Calculated properties

Nb1 O8 V3 (Cmmm) | r2SCAN+U | calculated E$_{gap}$: 0.2 eV